With r2SCAN, we obtain for BBr$_2$O$_3$RbZn$_2$ in R32 a mean phonon frequency (Rb) of 70 cm-1, a mean phonon frequency (Zn) of 184 cm-1, a mean phonon frequency (B) of 901 cm-1, a mean phonon frequency (O) of 510 cm-1 and a mean phonon frequency (Br) of 86 cm-1.

Calculations on CsCl-type cesium iodide in Pm$\bar{3}$m with r2SCAN+rVV10 yield a mean phonon frequency (Cs) of 51 cm-1 and a mean phonon frequency (I) of 57 cm-1.

With r2SCAN+rVV10, we obtain for AlBa$_3$P$_3$ in Cmce a mean phonon frequency (Ba) of 80 cm-1, a mean phonon frequency (Al) of 293 cm-1 and a mean phonon frequency (P) of 210 cm-1.

Calculations on HKO$_{10}$P$_3$Sm in P$\bar{1}$ with r2SCAN yield a mean phonon frequency (K) of 99 cm-1, a mean phonon frequency (Sm) of 142 cm-1, a mean phonon frequency (H) of 1569 cm-1, a mean phonon frequency (P) of 641 cm-1 and a mean phonon frequency (O) of 517 cm-1.

With r2SCAN, we obtain for CaHfWO6 in P-31c a mean phonon frequency (Ca) of 193 cm-1, a mean phonon frequency (Hf) of 149 cm-1, a mean phonon frequency (W) of 185 cm-1 and a mean phonon frequency (O) of 459 cm-1.

With r2SCAN+U, we obtain for Ga$_5$La$_3$MnO$_{14}$ in P321 a mean phonon frequency (La) of 126 cm-1, a mean phonon frequency (Mn) of 334 cm-1, a mean phonon frequency (Ga) of 251 cm-1 and a mean phonon frequency (O) of 438 cm-1.

With r2SCAN, we obtain for ordered Mg$_{0.5}$Cd$_{0.5}$S in P$\bar{4}$m2 a mean phonon frequency (Mg) of 257 cm-1, a mean phonon frequency (Cd) of 99 cm-1 and a mean phonon frequency (S) of 243 cm-1.

With r2SCAN, we obtain for Ca$_6$NbO$_8$ in Fm$\bar{3}$m a mean phonon frequency (Ca) of 233 cm-1, a mean phonon frequency (Nb) of 229 cm-1 and a mean phonon frequency (O) of 366 cm-1.

With r2SCAN+U, we obtain for MgAl2VO6 in P1 a mean phonon frequency (Mg) of 346 cm-1, a mean phonon frequency (Al) of 405 cm-1, a mean phonon frequency (V) of 340 cm-1 and a mean phonon frequency (O) of 497 cm-1.

With r2SCAN, we obtain for MgRuO4 in P2/c a mean phonon frequency of 395 cm-1, a Debye temperature of the mean phonon frequency of 757 K, a widest phonon gap of 48 cm-1, a zero point energy of 73.4 meV/atom and an isochoric specific heat at 298 K of 0.579 J/(g K).

With r2SCAN, we obtain for lanthanum phosphate in P2$_1$/c a mean phonon frequency (La) of 134 cm-1, a mean phonon frequency (P) of 642 cm-1 and a mean phonon frequency (O) of 493 cm-1.

Calculations on F$_7$LaZr in P2$_1$ with r2SCAN yield a mean phonon frequency (La) of 146 cm-1, a mean phonon frequency (Zr) of 246 cm-1 and a mean phonon frequency (F) of 256 cm-1.

With r2SCAN, we obtain for Mg$_2$N$_3$Ta in Cmc2$_1$ a mean phonon frequency (Mg) of 314 cm-1, a mean phonon frequency (Ta) of 186 cm-1 and a mean phonon frequency (N) of 550 cm-1.

Calculations on CuS$_2$Sc in P3m1 with r2SCAN yield a mean phonon frequency (Cu) of 118 cm-1, a mean phonon frequency (Sc) of 200 cm-1 and a mean phonon frequency (S) of 260 cm-1.

Calculations on CaYSe2F in P4/nmm with r2SCAN yield a mean phonon frequency of 166 cm-1, a Debye temperature of the mean phonon frequency of 319 K, a widest phonon gap of 0 cm-1, a zero point energy of 30.9 meV/atom and an isochoric specific heat at 298 K of 0.383 J/(g K).

Calculations on Cu3InO6 in Cmmm with r2SCAN yield a mean phonon frequency (Cu) of 261 cm-1, a mean phonon frequency (In) of 154 cm-1 and a mean phonon frequency (O) of 452 cm-1.

With r2SCAN, we obtain for calcium hafnate in R$\bar{3}$ a mean phonon frequency (Ca) of 230 cm-1, a mean phonon frequency (Hf) of 164 cm-1 and a mean phonon frequency (O) of 429 cm-1.

Calculations on ordered Mg$_{0.5}$Zn$_{0.5}$SiAs$_2$ in I$\bar{4}$ with r2SCAN yield a mean phonon frequency (Mg) of 261 cm-1, a mean phonon frequency (Zn) of 140 cm-1, a mean phonon frequency (Si) of 337 cm-1 and a mean phonon frequency (As) of 175 cm-1.

With r2SCAN, we obtain for MoO$_6$Y$_2$ in C2/c a mean phonon frequency (Y) of 182 cm-1, a mean phonon frequency (Mo) of 285 cm-1 and a mean phonon frequency (O) of 436 cm-1.

With r2SCAN, we obtain for AlBa$_2$Cu$_2$F$_{12}$ in P$\bar{1}$ a mean phonon frequency (Ba) of 89 cm-1, a mean phonon frequency (Cu) of 251 cm-1, a mean phonon frequency (Al) of 444 cm-1 and a mean phonon frequency (F) of 294 cm-1.

With r2SCAN+rVV10, we obtain for As$_4$Ca$_3$P$_2$Sr$_3$ in P$\bar{6}$2m a mean phonon frequency (Sr) of 125 cm-1, a mean phonon frequency (Ca) of 171 cm-1, a mean phonon frequency (As) of 140 cm-1 and a mean phonon frequency (P) of 224 cm-1.

With r2SCAN+U, we obtain for BaMn$_2$O$_5$Sr in P4/mmm a mean phonon frequency (Ba) of 113 cm-1, a mean phonon frequency (Sr) of 159 cm-1, a mean phonon frequency (Mn) of 277 cm-1 and a mean phonon frequency (O) of 380 cm-1.

With r2SCAN, we obtain for CaSn in Cmcm a mean phonon frequency (Ca) of 147 cm-1 and a mean phonon frequency (Sn) of 100 cm-1.

With r2SCAN, we obtain for O$_6$TeW in R$\bar{3}$ a mean phonon frequency (W) of 202 cm-1, a mean phonon frequency (Te) of 263 cm-1 and a mean phonon frequency (O) of 468 cm-1.